First-principles data

PBE0-D3(BJ) on r2SCAN+rVV10 geometries gives the reaction Si-H + NH3 → Si-NH2 + H2 of one molecule with one Si-H bond in silicon-rich hydrogenated amorphous silicon nitride (SiN:H) with 13% H (modelled as Si52N56H16) (at one 1.48 Å bond picked as typical, with the attacked Si bonded to H at 1.48, N at 1.75, N at 1.76 and Si at 2.25 Å, and the leaving H to 1 Si) (remark: barely checked against measurements; the glass is a bond-switching model; probably about 0.2 eV too low, to judge by coupled cluster on molecules) a saddle-point energy (isolated molecule + pristine glass taken as zero) of 1.20 eV and an activation energy Ea from the lowest-energy pre-reaction state at the bond of 1.66 eV.
PBE0-D3(BJ) on r2SCAN+rVV10 geometries gives the reaction Ge-S + HBr → Ge-Br + H-S of one molecule with one Ge-S bond in glassy GeS2 (scission of a representative 2.21 Å bond, with 4 S around the attacked germanium and 2 Ge subtending 98° at the leaving sulfur) (remark: barely checked against measurements; a learned potential made the glass; probably about 0.2 eV too low, to judge by coupled cluster on molecules; leaves out any barrier to the bond's final parting) a saddle-point energy (isolated molecule + pristine glass taken as zero) of 1.06 eV and an activation energy Ea from the lowest-energy pre-reaction state at the bond of 0.77 eV.
r2SCAN on r2SCAN+rVV10 geometries gives the reaction Si-O + NH3 → Si-NH2 + H-O of one molecule with one Si-O bond in glassy CaMgSi2O6 (on average for 3 bonds taken as representative) (remark: barely checked against measurements; a learned potential made the glass; probably about 0.2 eV too low, to judge by coupled cluster on molecules; the search is unsure in glasses with a metal; at some sites it includes a lasting rearrangement of the glass) a saddle-point energy (isolated molecule + pristine glass taken as zero) of 2.30 eV.
PBE0-D3(BJ) on r2SCAN+rVV10 geometries predicts that the reaction Si-N + CH3OH → Si-OCH3 + H-N of one molecule with one Si-N bond in amorphous SiBCN with 8% H (modelled as Si28B24N54C8H10) (at one 1.84 Å bond picked for a low transition state and for a low product, with the attacked Si bonded to 4 N, and the leaving N to 3 Si at angles of 108° and 129° to the bond) (remark: barely checked against measurements; the glass is a bond-switching model; this glass's gap and easiest reactions may be those of defects; probably about 0.2 eV too low, to judge by coupled cluster on molecules) has a saddle-point energy (isolated molecule + pristine glass taken as zero) of -0.62 eV and an activation energy Ea from the lowest-energy pre-reaction state at the bond of 0.43 eV.
PBE0-D3(BJ) on r2SCAN+rVV10 geometries predicts that the reaction Si-Si + H2S → Si-SH + H-Si of one molecule with one Si-Si bond in hydrogenated a-SiC containing 42 atom % H (Si40C44H60 supercell) (local environment of one typical 2.31 Å bond: 1 H, 2 C and 1 Si around the attacked Si, 2 C and 2 Si around the departing Si, with angles of 103°, 113° and 114° to the bond at the latter) (remark: barely checked against measurements; the glass is a bond-switching model; other bonds change too; probably about 0.2 eV too low, to judge by coupled cluster on molecules) has a saddle-point energy (isolated molecule + pristine glass taken as zero) of 2.40 eV and an activation energy Ea from the lowest-energy pre-reaction state at the bond of 2.28 eV.
r2SCAN+rVV10 gives the reaction Hf-O + H2 → Hf-H + H-O of one molecule with one Hf-O bond in glassy HfAl2O5 (on average for 3 bonds taken as representative) (remark: barely checked against measurements; a learned potential made the glass; probably about 0.2 eV too low, to judge by coupled cluster on molecules; the search is unsure in glasses with a metal; at some sites the attacked bond doesn't fully break) a saddle-point energy (isolated molecule + pristine glass taken as zero) of 2.39 eV.
rev-vdW-DF2 on r2SCAN+rVV10 geometries predicts that the reaction Ta-O + H2S → Ta-SH + H-O of one molecule with one Ta-O bond in glassy Ta2O5 (on average for 2 bonds taken as representative) (remark: barely checked against measurements; a learned potential made the glass; probably about 0.2 eV too low, to judge by coupled cluster on molecules; the search is unsure in glasses with a metal; many such bonds gave no path; the molecule may have easier ways to react; at some sites the attacked bond doesn't fully break) has a saddle-point energy (isolated molecule + pristine glass taken as zero) of 2.41 eV.
rev-vdW-DF2 on r2SCAN+rVV10 geometries predicts that the reaction Si-C + HCl → Si-Cl + H-C of one molecule with one Si-C bond in amorphous silicon oxycarbide with 9% C and no H (modelled as Si42C10O64) (at one 1.89 Å bond picked as typical, with the attacked Si bonded to 2 O and 2 C, and the leaving C to 4 Si at angles of 84°, 103° and 112° to the bond) (remark: barely checked against measurements; the glass is a bond-switching model; other bonds change too; probably about 0.2 eV too low, to judge by coupled cluster on molecules) has a saddle-point energy (isolated molecule + pristine glass taken as zero) of 4.21 eV and an activation energy Ea from the lowest-energy pre-reaction state at the bond of 2.67 eV.